Simulation summary

r2SCAN (VASP) predicts that S_Ge at the (111) CTB in germanium (space group Fd-3m) (defect charge of 0) has a ΔV_rel at a site remote from the fault plane of 2.8 Å^3.

r2SCAN+rVV10 gives the reaction BH2* + H* → BH* + H2(g) (elimination from an adsorbed fragment; the group's H leaves with the other site's H) at neighbouring atoms of two dimers in one row (Ge-BH2 and Ge-H) on otherwise H-saturated Si(001)(2×1) (2.36 nm² supercell) (remark: not checked against measurements; a lower path may exist; other bonds change too; the path's product lies well above the lowest; the surface rearranged as it relaxed) an E_a,rev (from adsorbed products) of 0.90 eV.

rev-vdW-DF2 gives CHCH2CH2C adsorbed on Ir(211) a Bader net charge Q_ads of -0.41 e, a ΔΦ (after minus before adsorption) at one adsorbate per 1.09 nm² of -0.53 eV and a wavenumber of the stiffest harmonic adsorbate mode of 2962 1/cm.

ωB97M-V/SMD//B3LYP-D4 with no outer waters and a literature proton hydration energy predicts that [Si(H3SiO4)(OH)3] = [Si(H2SiO4)(OH)3]⁻ + H⁺ in aqueous solution (ligand, in any protonation state: silicate) (remark: this method missed its lab check; the method's mean absolute error on like measurements is 4.1 log units) has a pK_a at 25 °C of 9.6 and a standard Gibbs free energy of reaction at 25 °C of 54.7 kJ/mol.

DFT-PBEsol gives anatase TiO2 with 3 Ce for Ti in 8 formula units (one quasi-random cell, stress-free, space group P1, the ideal anatase cell's axes a ≤ b, single domain at 0 K and fixed strain) (remark: the same calculation in r2SCAN+rVV10 missed its lab check; the anatase cell is probably only metastable; the anatase cell is partly reconstructed; functionals give different forms of the anatase cell; functionals disagree on how polar it is) a ΔD/(ε_0 ΔE) along c between E = ±1 MV/cm of 36.6, a P(1 MV/cm) − P(0) along c in the stiffer sense of 3.13 μC/cm², an energy storage density at 1 MV/cm in the stiffer direction along the c axis of 1.56 J/cm³, a ΔP_c at 1 MV/cm (E ∥ c, softer sense) of 3.19 μC/cm² and a W_st at 1 MV/cm (field along the softer of ±c) of 1.60 J/cm³.

PBE0-D3(BJ) predicts that the gas-phase reaction GeH3(OH) → GeH3 + OH has a Ge-O bond length to the leaving ligand in the reactant of 1.780 Å, a total Wiberg-Mayer bond order to the leaving ligand of 0.81, a relaxed stretching force constant of the bond being broken of 380 N/m, a Σq_Bader over the atoms of the leaving ligand, reactant state of -0.64 e and a non-ZPE-corrected dissociation energy to fragments in their unrelaxed geometries of 417 kJ/mol.

a collision-limit estimate on PBE0-D3(BJ) predicts that the gas-phase reaction InH2(NH2) → InH2 + NH2 (remark: not checked against measurements) has a log10(k∞,max/s⁻¹) at 200 °C of -16.9, a log10(k∞,max/s⁻¹) at 300 °C of -10.9 and a log10(k∞,max/s⁻¹) at 400 °C of -6.7.

transition-state theory on ωB97M-V//r2SCAN+rVV10 predicts that the reaction C3H8Cl2NSi* + H* → C3H9Cl2NSi at a full inhibitor layer of trichloro(propyl)silane (bound by Si(nPr)Cl3 + H* → SiC3H7Cl2* + HCl; 2.6 per nm²) on NH2/NH-terminated amorphous Si3N4 (4.3 NH2/nm², 4.3 NH/nm²) (surface cell area 1.16 nm²) (remark: r2SCAN+rVV10 missed its lab check on layers' densities and losses; its edge-sharing tetrahedra may be unusually reactive; one patch of a glass that a learned potential made; other bonds change too; the slab has a lower form) has a decadic logarithm of the reverse reaction rate constant, k in s⁻¹, at 250 °C of 8.0, an Arrhenius activation energy for desorption of the gaseous product at 250 °C of 0.94 eV and a 250 °C desorption rate constant of the gaseous product, as log10(k/s⁻¹) of 9.1.

r2SCAN+rVV10 gives (0001)-oriented wurtzite GaN between short-circuited (110)-oriented RhAl electrodes (film thickness 8 cation planes, CsCl-type RhAl electrodes strained to the film, sharp interfaces, single domain, plane index increasing in the direction of P) (remark: not checked against measurements; the electrode is strained by up to 7.4%) a mean QTAIM charge of the cations in cation plane 1 of 1.59 e, a mean QTAIM charge of the cations in cation plane 2 of 1.62 e, a mean QTAIM charge of the cations in cation plane 3 of 1.62 e, a mean QTAIM charge of the cations in cation plane 4 of 1.62 e, a mean QTAIM charge of the cations in cation plane 5 of 1.62 e and a mean QTAIM charge of the cations in cation plane 6 of 1.62 e.

rev-vdW-DF2//r2SCAN+rVV10 predicts that the reaction OH* + CF3C2H4SH → C3H4F3S* + H2O on OH-terminated amorphous HfO2 (6.7 OH nm⁻²) (surface cell area 1.19 nm²) (remark: not checked against measurements; one patch of a glass that a learned potential made) has a reaction energy with the products still adsorbed, referenced to the separated reactants of -0.75 eV, an energy of the separated products relative to the separated reactants of 0.75 eV and an energy cost of desorbing the volatile by-product of 1.50 eV.

ωB97M-V//ωB97X-D3(BJ) gives the gas-phase dissociation TaCl5(NMe3)⁺ (in loosely held pieces) → TaCl4(NMe3)⁺ + Cl (remark: not checked against measurements) a dissociation energy at 0 K of 1.61 eV.

optB86b-vdW on r2SCAN geometries predicts that Sn on Ni's site in NiAl (space group Pm-3m) (rich limits set by the pure elements or spontaneous vacancies, ignoring other compounds) (remark: not checked against measurements) has a defect formation energy of dissolved Sn, Ni-rich chemical potentials, bulk Sn reference of 3.54 eV and a defect formation energy of dissolved Sn, Al-rich chemical potentials, bulk Sn reference of 2.48 eV.